DFT results

We ran HSE06 (relaxed in HSE06) on the N dopant at the O site of amorphous Ga-Zn-O with cation ratio Ga:Zn = 5:1 (mean over sites) (remark: a learned potential made the glass; not checked against measurements, and a related check on crystals missed; the sites that gave a value needn't be typical) and found that its reaction energy of filling the O vacancy (negative if favourable) (from ½N2, charge +2 when empty and -1 when filled, Fermi level at the conduction band minimum) is -2.16 eV.

We ran DD-PBE0 on substitutional Cl at the O site in a-InGaZnO with In:Ga:Zn = 3:2:1 (at an O site originally bonded to Ga at 1.88 Å, Ga at 1.89 Å, In at 2.25 Å, In at 2.29 Å) (remark: a learned potential made the glass; not checked against measurements; one site in one model; includes a lasting rearrangement of the glass) and found that its reaction energy of filling the O vacancy (negative if favourable) (from ½Cl2, charge 0 when empty and +1 when filled, Fermi level at the conduction band minimum) is -1.34 eV and its reaction energy of filling the O vacancy (negative if favourable) (from ½Cl2, charge +2 when empty and +1 when filled, Fermi level at the conduction band minimum) is -2.49 eV.

When the N dopant at the O site of amorphous Ga-Zn-O with cation ratio Ga:Zn = 2:1 (mean over 7 sites with 2 Ga + 1 Zn around the replaced O) is calculated with HSE06 (remark: a learned potential made the glass; not checked against measurements, and a related check on crystals missed), the reaction energy of filling the O vacancy (negative if favourable) (from ½N2, charge 0 when empty and -1 when filled, Fermi level at the conduction band minimum) is -0.20 eV.

When N on O's site in amorphous In-Ga-Zn oxide (In:Ga:Zn = 3:1:1) (mean over sites) is calculated with HISS (remark: a learned potential made the glass; not checked against measurements, and a related check on crystals missed; the sites that gave a value needn't be typical), the reaction energy of filling the O vacancy (negative if favourable) (from ½N2, charge 0 when empty and -1 when filled, Fermi level at the conduction band minimum) is 0.18 eV.